DFT results

formula	space group	functional	N(EF) [per eV per atom]
La2PdZrS5 (lanthanum palladium zirconium sulfide)	Cmc2_1	r²SCAN	0.058
Zr-Ti-Bi compound Zr4TiBi	C2/c	r²SCAN	1.01
Y8As3Se4	C2/m	r2SCAN+rVV10	0.39
Co3PdAl4	P4/mmm	r²SCAN	0.29
Mg-Pd-Zn compound Mg2Pd2Zn3	C2/m	r²SCAN	0.25
Y3CuAl3Sn2	P-62m	r²SCAN	0.37
Hf2ZrRh	P4/mmm	r²SCAN	0.86
Nb-V-W compound NbVW4	P4/mmm	r²SCAN	0.37
AgSb2Te3	Immm	r2SCAN+rVV10	0.41
Y2ScSi2 (yttrium scandium silicide)	Immm	r²SCAN	0.44
Nb-Ni-Ru compound Nb4NiRu5	C2/m	r²SCAN	0.52
Cu-Ag-Al compound CuAgAl	P2_1/m	r²SCAN	0.27
MgMn3Fe3P4 (magnesium manganese iron phosphide)	P-6m2	r²SCAN	0.29
La-Fe-Ni compound LaFeNi4	P-6m2	r²SCAN	0.66
Zr3Ir2PdZnGa2	Amm2	r²SCAN	0.44
Zn-In-Sn compound ZnInSn	P-1	r²SCAN	0.36
Na11Zn2O8 (sodium zinc oxide)	Pmm2	r²SCAN	0.34
Ti-Cu-Ga compound Ti4CuGa5	P4/m	r²SCAN	0.59
Mg-Ta-Ir compound MgTaIr2	Pmmm	r²SCAN	0.46
Y3Si4 (yttrium silicide)	Cmcm	r²SCAN	0.29
Fe15ZnAl4	P4/mmm	r²SCAN	0.42
Ni-Au-Al compound Ni5AuAl4	P4/mmm	r²SCAN	0.45
La-Pt-Au compound La8PtAu2	C2/m	r²SCAN	0.82
Mg-Cu compound Mg4Cu3	I4/mmm	r²SCAN	0.28